DFT results

| compound | system | method | remark | bond length averaged over the stretching bonds [Å] |
|---|---|---|---|---|
| α-cristobalite SiO2(101) with 4.9 single silanols per nm² | band of the antisymmetric Si-O stretch of O bonded to two Si and Y (one mode per cell) at the reacting site before the step Y-O-H* + HfCl4 → Y-O-HfCl3* + HCl (earlier: YCp3 binds at O-H and loses Cp as CpH, then H2O replaces the grafted group's Cp with OH, releasing CpH (twice)), 1.6 nm² cell | r²SCAN+rVV10 | one OH had gained or lost an atom beforehand, which the equation doesn't show | 1.638 |